| crystal | space group | system | method | remark | result |
|---|---|---|---|---|---|
| Cp adsorbed on N/Ti-terminated TiN(100) | - | - | rev-vdW-DF2 | - | net Bader charge on the adsorbate -0.58 e; work function change on adsorption (one adsorbate per 1.07 nm²) 0.47 eV; highest harmonic wavenumber of the adsorbate 3127 cm-1 |
| RbTe2O6 | Fd-3m | - | r2SCAN | - | lattice constant a 10.403 Å |
| Mg3Au | P-3c1 | r2SCAN-relaxed structure | HSE06 + Boltzmann transport with a constant mean free path | not checked against measurements | transverse orbital magnetoresistance Δρ/ρ (averaged over three axes, with field times mean free path at 100 T nm) 9.7 %; transverse orbital magnetoresistance Δρ/ρ (averaged over three axes, with field times mean free path at 1000 T nm) 120 %; longitudinal orbital magnetoresistance Δρ/ρ (averaged over three axes, with field times mean free path at 100 T nm) 5.3 %; longitudinal orbital magnetoresistance Δρ/ρ (averaged over three axes, with field times mean free path at 1000 T nm) 43 % |
| amorphous In-Ga-Zn-O (In:Ga:Zn = 3:2:1) | - | O atom (bonded to 2 In and 1 Ga; 2.69 Å from the defect) at an O vacancy (charge +2; the missing O was bonded to 2 In, 1 Ga and 1 Zn; nearest metals Zn at 2.5 Å, In at 2.8 Å, Ga at 2.8 Å, In at 3.3 Å and In at 3.5 Å) | HSE06 on r2SCAN geometries | such values missed their lab check; a learned potential made the glass; includes a lasting rearrangement of the glass; the sign means little, as η is near 1 | quadrupole coupling C_Q of ¹⁷O 2.87 MHz |
| non-crystalline InGaZnO4 | - | O atom (bonded to 1 In, 1 Ga and 2 Zn; 3.01 Å from the defect) at an O vacancy holding one H (charge -1; as H on metal; the missing O was bonded to 1 In, 1 Ga and 1 Zn; nearest metals Ga at 1.8 Å, Zn at 2.1 Å, In at 2.6 Å, Zn at 2.7 Å and Zn at 3.3 Å) | LAK on r2SCAN geometries | such values missed their lab check; a learned potential made the glass; it may ionize in a larger cell; metals trap two of the electrons, and in HSE06 such forms are almost never as stable as charge +1; includes a lasting rearrangement of the glass | quadrupole coupling C_Q of ¹⁷O -2.40 MHz |
| the gas-phase ion-pair formation e⁻ + SnCl4(OH2) → SnCl4⁻ + H2O⁺ + e⁻ | - | - | ωB97M-V//ωB97X-D3(BJ) | not checked against measurements | thermochemical threshold energy at 0 K 10.33 eV |
| aluminum nitride | P6_3mc | ordered alloy with P on 1 of 8 N sites, hexagonal wurtzite, P3m1-symmetric Al8N7P cell with no net charge, shear deformation in the (10-10)[-12-10] system, otherwise stress-free | r2SCAN | not checked against measurements; earlier instabilities weren't tested | ideal shear strength (first peak of the true stress) 13.9 GPa; engineering shear strain at the peak stress 17.5 %; change in the ideal shear strength from the pure host's -30.0 % |
| 4H-SiC | P63mc | Pt on Si's site, in its lowest form at each charge | r2SCAN | the spin is unsure; not checked against measurements | relaxation volume (charge 0) 7.0 Å³; slope of the formation energy with tensile biaxial strain in the (001) plane (charge 0) -148 meV/%; slope of the formation energy with tensile strain under uniaxial stress along [100] (charge 0, minimum over orientations) -104 meV/%; slope of the formation energy with tensile strain under uniaxial stress along [100] (charge 0, maximum over orientations) -37 meV/% |
| gas-phase dissociation Cu(acac)(PF3)⁺ → Cu(acac) + PF3⁺ | - | acac: acetylacetonato | ωB97M-V//ωB97X-D3(BJ) | not checked against measurements | dissociation energy at 0 K 4.84 eV |
| wurtzite GaN with Zn on 8.33% of the cation sites and Hf on 8.33% of the cation sites | - | (0001) film at 0% biaxial strain, one quasi-random Ga40Zn4Hf4N48 cell, single domain | r2SCAN | not checked against measurements | piezoelectric constant e33 1.11 C/m²; piezoelectric constant e31 -0.47 C/m²; piezoelectric constant e15 -0.26 C/m²; piezoelectric constant e31,f of a clamped film -0.82 C/m² |
| Ge–O hydrolysis (cluster: Ge(OH)3-OGeH3, model for: GeO2, reagent and solvent: water) | - | associative mechanism, in pure water, 3 extra water molecules treated explicitly | r2SCAN-D4/SMD//B3LYP-D4 | this method missed its lab check | Gibbs energy barrier at 25 °C (largest rise from the reactants or any minimum reached first) 48.2 kJ/mol; log10 of the Eyring rate per bond in s⁻¹ (25 °C, in pure water) 4.3 |
| gaseous IrF2(OH) | - | name: difluoro(hydroxo)iridium | binary-encounter-Bethe (BEB) theory on Hartree-Fock orbitals with an ωB97M-V threshold | not checked against measurements; Hartree-Fock's electronic state may differ from DFT's | peak total electron-impact ionization cross section 8.12 Å²; electron energy at the peak of the ionization cross section 104 eV |
| gaseous Co(O)H | - | name: hydridooxocobalt | r2SCAN-D4//ωB97X-D3(BJ) | not checked against measurements | vertical ionization energy 10.65 eV; adiabatic ionization energy (the cation is rearranged) 7.09 eV; vertical electron affinity 2.13 eV; adiabatic electron affinity 2.14 eV; anion vertical detachment energy 2.20 eV |
| molybdenum disilicide | I4/mmm | free-standing 0.58 nm diameter [110] nanowire, modeled as a periodic Mo3Si6 cell of 9 atoms | PBEsol on rescaled r2SCAN geometries | partly reconstructed from the ideal cut | density of states at the Fermi level (broadened, with the Fermi level inside its gap) 0.0273 states/(eV atom) |
| wurtzite GaN | P63mc | interstitial Ti, charge +1, spin 3/2, about C3v symmetry, nucleus: N with 4 Ga at 1.96 to 2.03 Å and 1 Ti at 2.38 Å, 2.38 Å from the atom with the most spin, mean of 3 alike | DD-PBE0 on HSE06 geometries | the ground state is unsure | isotropic ¹⁴N hyperfine coupling a 2.77 MHz; axial ¹⁴N hyperfine coupling b (A∥ = a + 2b) 0.48 MHz; quadrupole coupling eQVzz/h of ¹⁴N 0.56 MHz; net spin on the atom (in its Voronoi cell) 0.047 electrons |
| Ta2N | P-31m | dissolved Ag, rich limits set by the pure elements or spontaneous vacancies, ignoring other compounds | optB86b-vdW on r2SCAN geometries | not checked against measurements | equilibrium activation energy of diffusion as an interstitial, from its most stable site (Ta-rich) 5.49 eV; equilibrium activation energy of diffusion as an interstitial, from its most stable site (N-rich) 7.04 eV |
| FeBr2(CO) → FeBr(CO) + Br (gas phase) | - | - | ωB97M-V//ωB97X-D3(BJ) | not checked against measurements | bond dissociation energy at 0 K 3.02 eV |
| amorphous SiO2 with 4.1 OH per nm² | - | reaction O-H* + Ru(EtCp)2 → O-Ru(EtCp)* + EtCpH (Ru(EtCp)2 = bis(ethylcyclopentadienyl)ruthenium) at a full inhibitor layer of (3-aminopropyl)triethoxysilane (bound by APTES + H* → SiC7H18NO2* + C2H6O; 1.4 per nm²), 1.45 nm² cell | ωB97M-V//r2SCAN+rVV10 | not checked against measurements; one patch of a glass that a learned potential made; the separated products may be too high; the slab has a lower form | reaction energy (from the separated reactants to the separated products) 1.78 eV |
| *HCOOH → *HCOO + *H on Rh(111) predosed with carbon to 4.0 atoms nm⁻² | - | cell cross-section 1.01 nm^2 | r2SCAN+rVV10//rev-vdW-DF2 | not checked against measurements; the slab's lower magnetic state isn't used | reaction energy (each species adsorbed separately) -0.34 eV |
| reaction NbFCl2(g) + e⁻ → NbCl2(g) + F⁻(g) | - | - | B2GP-PLYP-D3(BJ)//ωB97X-D3(BJ) | not checked against measurements | thermochemical threshold energy at 0 K 2.46 eV |
| an O dangling bond (backed by two Hf) near the interface of amorphous HfO2 on monolayer MoS2 | - | 1.2 Å into the amorphous HfO2 from interface 1 | HSE06+D3(BJ) | one site in one model | net spin moment (charge state -1) 0.00 μB; length of the O atom's shortest bond, to Hf (charge state -1) 1.972 Å; intrinsic atomic orbital (IAO) charge of the O atom (charge state -1) -0.78 e |
| complexation equilibrium [Zn(H2O)6]²⁺ + C4H5NO4²⁻ ⇌ [Zn(C4H5NO4)(H2O)3] + 3 H2O in water | - | ligand, in any protonation state: iminodiacetate | LC-ωPBE-D3(BJ)/SMD//B3LYP-D4 with no outer waters | the same calculation in ωB97M-V/SMD missed its lab check; the method's mean absolute error on like measurements is 8.8 log units | log10 of the binding constant at 25 °C 21.6 |
| SiI3 transfer from adsorbed cyclo[C(CH2CH3)(SiI3)CHCHCHCH] to the Si-terminated IrSi(011) surface (axes b < a < c) to leave adsorbed EtCp | - | - | RPBE//rev-vdW-DF2 | - | activation barrier from the adsorbed reactant 1.22 eV; energy of the transition state relative to the gas-phase reactant 1.16 eV |
| Cd adatom on free-standing 1H-TaS2 monolayer with a Ta monovacancy | - | - | rev-vdW-DF2 | not checked against measurements; the atom falls into the opening, which then holds it; a hop in from further out wasn't calculated; leaving the opening costs more | barrier to pass through the sheet from where it lands 0.00 eV |
| amorphous indium zinc oxide with an atomic In:Zn ratio of 1:1 | - | O atom (bonded to 3 In and 1 Zn at 2.09 to 2.22 Å), defect-free quenched configuration #4 | r2SCAN with semicore states | such values missed their lab check; a learned potential made the glass | quadrupole coupling C_Q of ¹⁷O -2.04 MHz |
| H_i in a supercell of amorphous HfO2 between TiN(001) electrode slabs | - | 1.6 Å from the outermost electrode layer at interface 1, areal density 8.6×10¹³ cm⁻² | r2SCAN | one site in one model | number of Bader electrons that the electrode gains from the defect -0.39; length of the H atom's shortest bond, to Ti 1.76 Å; Bader charge of the H atom -0.59 e |
| (100) HfF4 surface | - | reaction HfH3* + F* + H2(g) → HfH4* + HF(g) at a top Hf atom (originally bonded to 6 F), 1.52 nm^2 surface supercell | RPBE//r2SCAN+rVV10 | not checked against measurements | reaction energy of the ligand's uptake 1.88 eV |
| pristine MgO (100) facet | - | O atom (bonded to C, and to Mg of the surface; one of 2 alike) of intact adsorbed CO2, surface concentration Γ = 0.71 nm⁻² | HSE06 ΔSCF on r2SCAN+rVV10 geometries | - | core-level O 1s binding energy (from the vacuum level of the adsorbate-free surface, calibrated to one measured line) 536.03 eV; core-level O 1s binding-energy shift (relative to the substrate's own line) 2.34 eV |
| substitutional C_O in the a-SiO2-based stack between Mo(110) electrodes, O excess 1.8 nm⁻² | - | in amorphous SiO2, 9.0 Å from the outermost electrode layer at interface 1, site with 2 Si nearest neighbours, areal density 8.9×10¹³ cm⁻² | HSE06 | one site in one model | charge state at the electrode's Fermi level 0.00 e; number of Bader electrons that the electrode gains from the defect -0.03; length of the C atom's shortest bond, to Si 1.79 Å; Bader charge of the C atom -1.51 e |
| gaseous formic acid (HCOOH) | - | O atom (bonded to C), free molecule | r2SCAN on r2SCAN+rVV10 geometries | - | Bader charge of O (ground state) -1.18 e; Bader charge of O (with the core hole, counting its charge) -0.63 e |
| an isolated pair of neutral Ir and Au atoms | - | lowest electronic state found, relative to the separate atoms | scalar-relativistic Hartree-Fock | not checked against measurements | interaction energy (0.45 Å apart) 7974.1 eV; interaction energy (0.5 Å apart) 5536.4 eV; interaction energy (0.6 Å apart) 2847.9 eV; interaction energy (0.7 Å apart) 1582.9 eV; interaction energy (0.8 Å apart) 917.2 eV; interaction energy (0.9 Å apart) 547.3 eV |
| Gd-substituted polar orthorhombic ZrO2 with Gd on 6.25% of cation sites and 1.56% of the O sites vacant to compensate it | - | (001) film with ε_xx = ε_yy = -2% in the film plane, one quasirandom Zr30Gd2O63 supercell, monodomain, index 1 for the long axis, index 3 for the polarization direction relative to fluorite | r2SCAN | not checked against measurements | piezoelectric constant e31 0.82 C/m²; piezoelectric constant e32 -1.82 C/m²; piezoelectric constant e15 0.16 C/m²; piezoelectric constant e24 1.14 C/m² |